With PBEsol+DMFT, we obtain for MgVBr6 (R-3) (+1.5% biaxial strain in the (0001) plane) a largest persistent d-electron local moment in the paramagnet of 1.177 Bohr magnetons, a largest equal-time local magnetic moment of any d shell of 1.869 Bohr magnetons and a quasiparticle mass enhancement of 2.354. Calculations on TiMnFe2Ir2Al2 (I-4) with PBEsol+DMFT yield a largest persistent d-electron local moment in the paramagnet of 3.149 Bohr magnetons and a largest equal-time local magnetic moment of any d shell of 3.403 Bohr magnetons. Calculations on FePtSe4 (P2_1/c) with PBEsol+DMFT yield a largest persistent d-electron local moment in the paramagnet of 0.424 Bohr magnetons, a largest equal-time local magnetic moment of any d shell of 1.704 Bohr magnetons and a quasiparticle mass enhancement of 1.248. With PBEsol+DMFT, we obtain for CuAgPtNiAl4 (Pmmm) a largest persistent d-electron local moment in the paramagnet of 0.018 Bohr magnetons, a largest equal-time local magnetic moment of any d shell of 0.916 Bohr magnetons and a quasiparticle mass enhancement of 1.033. With PBEsol+DMFT, we obtain for Ti3Sn (Pm-3m) (under +3.38% shear between [110] and [001]) a largest persistent d-electron local moment in the paramagnet of 0.382 Bohr magnetons, a largest equal-time local magnetic moment of any d shell of 1.700 Bohr magnetons and a quasiparticle mass enhancement of 1.358. With PBEsol+DMFT, we obtain for NbIrCuAl5 (P3m1) a largest persistent d-electron local moment in the paramagnet of 0.209 Bohr magnetons, a largest equal-time local magnetic moment of any d shell of 1.773 Bohr magnetons and a quasiparticle mass enhancement of 1.086. Calculations on Mn2FeGa3 (P4/mmm) with PBEsol+DMFT yield a largest persistent d-electron local moment in the paramagnet of 2.458 Bohr magnetons and a largest equal-time local magnetic moment of any d shell of 2.909 Bohr magnetons. Calculations on NaRuO3 (R-3c) with PBEsol+DMFT (remark: not the ground state) yield a largest persistent d-electron local moment in the paramagnet of 1.104 Bohr magnetons, a largest equal-time local magnetic moment of any d shell of 1.947 Bohr magnetons and a quasiparticle mass enhancement of 2.293. Calculations on SrMgNi2Si2 (P-3m1) with PBEsol+DMFT yield a largest persistent d-electron local moment in the paramagnet of 0.015 Bohr magnetons, a largest equal-time local magnetic moment of any d shell of 0.935 Bohr magnetons and a quasiparticle mass enhancement of 1.105. With PBEsol+DMFT, we obtain for Rh3Cu2Ag2 (Cmcm) a largest persistent d-electron local moment in the paramagnet of 0.278 Bohr magnetons, a largest equal-time local magnetic moment of any d shell of 1.275 Bohr magnetons and a quasiparticle mass enhancement of 1.278. With PBEsol+DMFT, we obtain for Mn2Zr2CSn2 (I4/mmm) a largest persistent d-electron local moment in the paramagnet of 2.375 Bohr magnetons and a largest equal-time local magnetic moment of any d shell of 2.880 Bohr magnetons. Calculations on MnGe (P213) (-1% biaxial strain in the (111) plane) with PBEsol+DMFT yield a largest persistent d-electron local moment in the paramagnet of 1.246 Bohr magnetons, a largest equal-time local magnetic moment of any d shell of 2.273 Bohr magnetons and a quasiparticle mass enhancement of 2.605. With PBEsol+DMFT, we obtain for BaMnO3 (barium manganite) (P-3m1) (remark: not the ground state) a largest persistent d-electron local moment in the paramagnet of 2.978 Bohr magnetons and a largest equal-time local magnetic moment of any d shell of 3.179 Bohr magnetons. With PBEsol+DMFT, we obtain for BaVMnP2 (F222) (remark: not the ground state) a largest persistent d-electron local moment in the paramagnet of 2.087 Bohr magnetons and a largest equal-time local magnetic moment of any d shell of 2.678 Bohr magnetons. With PBEsol+DMFT, we obtain for RuFeCoGa (F-43m) a largest persistent d-electron local moment in the paramagnet of 2.619 Bohr magnetons and a largest equal-time local magnetic moment of any d shell of 2.830 Bohr magnetons. With PBEsol+DMFT, we obtain for NiB4 (R-3m) (under biaxial strain of +0.8% in the (0001) plane) a largest persistent d-electron local moment in the paramagnet of 0.038 Bohr magnetons, a largest equal-time local magnetic moment of any d shell of 1.051 Bohr magnetons and a quasiparticle mass enhancement of 1.058.